diffusion of magnesium in bulk iridium; PBEsol (remark: the same calculation in r2SCAN missed its lab check); energy of the substitutional Mg above the most stable state of Mg there: 0.00 eV; energy of the pair of substitutional Mg and a vacancy on Ir sites above the most stable state of Mg there: 1.84 eV
Mg diffusing along the Σ11 (113)[1-10] STGB of fcc Cu; r2SCAN (remark: this method missed its lab check); energy of the substitutional Mg above the most stable state of Mg there: 0.00 eV; energy of the pair of substitutional Mg and a vacancy on Cu sites above the most stable state of Mg there: 0.44 eV